Simulation summary

1. SrRhBi (P2_1/m, No. 11): HSE06 (remark: doubtful) calculated smallest direct gap 0.768 eV
2. MgGeF4 (P1, No. 1): HSEsol calculated smallest direct gap 5.751 eV
3. Ca2BiF (P2_1/c, No. 14), (001) face, 3.4 Å thick film: HSE06 calculated smallest direct gap 1.493 eV
4. Li5CuO4 (C2/m, No. 12), (100) face, 8.9 Å thick film: WC calculated smallest direct gap 0.982 eV
5. Rb2Te5 (C2/m), (110) surface, 20.2 Å film: HSE06 calculated smallest direct gap 1.460 eV
6. CsIF (I4/mmm, No. 139), (110) face, 12.3 Å thick film: HSE06 calculated smallest direct gap 3.305 eV
7. Bi2STeI2 (Pm), sheet, 1 layer: HISS+SOC calculated smallest direct gap 1.449 eV
8. Cd4HgSe2Te3 (R3m, No. 160), (010) face, 9.0 Å thick film: HSEsol calculated smallest direct gap 1.860 eV
9. BaAuSn (Imm2, No. 44), (100) face, 4.9 Å thick film: r²SCAN calculated smallest direct gap 0.318 eV
10. Al2PAs (Pca2_1, No. 29), (100) face, 10.2 Å thick film: HSE06 calculated smallest direct gap 2.179 eV
11. CuAsO2 (P-1, No. 2), nanosheet, 1 layer thick: sX-LDA calculated smallest direct gap 3.397 eV
12. In4GaP5 (I-4m2, No. 119), (100) face, 8.2 Å thick film: HSEsol calculated smallest direct gap 1.926 eV; vs measured: bulk Ga0.2In0.8P (alloy, F-43m): band gap = 1.54 eV (single crystal, 300 K, direct, absorption)